Calculated properties

When Ca4Po3Te [Pm-3m, #221] is calculated with r²SCAN, the enthalpy of formation is -1.7 eV per atom.

When the (100) surface of BaAg4Sb2 [P42/mnm] (12.7 Å film) is calculated with HISS, the work function φ is 4.3 eV.

When a copper dopant on a germanium site (Cu_Ge) in Ti5Ge3 [P63/mcm, #193] (1 in every 12 substituted) is calculated with r2SCAN+rVV10, the substitution energy is 2.1 eV.

We ran HSE06 on TaCo2B4 [Immm, #71] and found that its DOS near E_F (about ±0.2 eV) is 0.204 states/eV per atom.

We ran r²SCAN on MgZn2Se2Te [Cm, #8] and found that its enthalpy of formation is -0.9 eV per atom.

We ran r²SCAN on a (100) film of KAuBr3 (about 11 Å thick (on the ordered crystal's own axes)) and found that its ionization potential is 5.5 eV.

When a (11-20)-oriented CoO surface [P63mc, #186] (film thickness 8.6 Å) is calculated with r²SCAN (remark: not the ground state; doubtful: it includes the strain energy of another functional's geometry), the surface energy σ is 0.3 J m⁻².

We ran PBEsol on IrCoGe2 [Fm-3m] and found that its cell volume per atom is 13 A^3/atom.

We ran r2SCAN+SOC on a (11-20)-oriented Zr2PbC surface [P63/mmc, #194] (film thickness 5.1 Å) and found that its work function φ is 3.3 eV.

We ran r2SCAN+SOC on a 2D sheet of ThBrCl [P21/m, #11] (2 layers thick) and found that its calculated bandgap energy is 0.0 eV.

When a rhodium dopant on a molybdenum site (Rh_Mo) (site 2 of 2) in beta′-MoO3 (1 in every 8 substituted) is calculated with PBEsol+SOC, the total spin moment per cell is 2.981 μB, the maximum spin magnetic moment on a single atom is 1.073 μB and the highest atom-resolved orbital moment m_L in absolute value is 0.019 μB.

We ran EAM (force field) on CoNiCuAl [F-43m] and found that its B_0 is 119 GPa.